Task: estimate the r2SCAN+U result for trigonal NiAs2O6 (P-31m, No. 162) (at a temperature of 300 K).
Answer: κ_lat (a axis) 26 W/(m·K), phonon thermal conductivity along b 26 W/(m·K) and lattice part of the thermal conductivity along c 15 W/(m·K)